When the aqueous cleavage of the Si-Si bond of SiH(OSiH3)(SiH3)-SiH3 (a cluster model of silicon's native oxide) by water (3 further explicit waters, in pure water, associative path) is calculated with ωB97M-V/C-PCM//B3LYP-D4 (remark: this method missed its lab check; the change with temperature is unreliable), the log10(k_Eyring/s⁻¹) per bond at 80 °C in pure water is -6.0 and the log10(k_Eyring/s⁻¹) per bond at 160 °C in pure water is -4.0.

When the aqueous cleavage of the Si-H bond of Si(SiH3)3-H (a cluster model of silicon) by HF with acetic acid (adduct-free direct pathway, 1 M etchant as a preformed complex, 3 added explicit waters) is calculated with PBE0-D3(BJ)/SMD//B3LYP-D4 (remark: this method missed its lab check; the change with temperature is unreliable), the per-bond log10 TST rate (rate in s⁻¹) for 1 M preassociated etchant at T = 80 °C is -1.8.